Computed values

With r2SCAN+rVV10 shifted to the HSE06 gap, we obtain for C$_{19}$H$_{17}$N (P2$_1$) an index of refraction for b-polarized light (589 nm) of 1.77, a refractive index approximately perpendicular to (001) at a wavelength of 589 nm of 1.86 and a refractive index for 589 nm light polarised at an angle of 3° to the a-axis of 2.07.